formula	space group	system	method	remark	result
monoclinic Sr₃PbGe₂Se₈	#5	-	PET-OMAD-S (machine-learned potential)	-	ΔE_f -1.1 eV/atom
tetragonal Rb₂PdH₄	#139	(100) facet, t_film = 15.0 Å	r2SCAN+rVV10	-	E_vac − E_VBM 4.7 eV
LaRhNiSnSb	P4/nmm	neutral Rh-on-Sn antisite, 30-atom cell	r²SCAN	-	mean outward displacement of first-shell atoms from the defect site -0.036 angstrom; maximum atomic displacement in the host lattice 0.121 angstrom
Sc3Zr	P4/mmm	(110) surface, 9.0 Å film	vdW-DF2	-	E_vac − E_F 3.4 eV
CsCl-type ScPd	-	substitutional indium impurity at the palladium site (InPd), sublattice concentration 1/16	r2SCAN+SOC	-	D(E) averaged from about 0.4 eV below to about 0.4 eV above E_F 0.639 states/eV per atom
NaCaVO4	Cmcm	Sn substituting for V, 1 in 4	r²SCAN	doubtful: two programs disagree under PBEsol	computed maximum gap around the Fermi energy 3.484 eV
rhombohedral SrMgPd₂	#166	(112̄0) facet, t_film = 9.0 Å	BLYP	-	E_vac − E_F 3.2 eV
hexagonal Be₂Zr	#191	(101̄1) facet, t_film = 9.2 Å	r2SCAN+D3(BJ)	-	D(E) averaged from about 0.2 eV below to about 0.2 eV above E_F 0.514 states/eV per atom
Ni2CuAl	I-4m2	(100) surface, 7.1 Å film	LDA	doubtful: it includes the strain energy of another functional's geometry	γ_surf 2.4 J/m2
Ta3W2Mo3	Immm	-	PBEsol	-	bulk modulus K 266 GPa
SnGeO4	C2/m	(001) surface, 14.8 Å film	HSE12	-	computed band gap 4.6 eV
Nb2MoCo	Fm-3m	-	optPBE-vdW	-	computed band gap 0.0 eV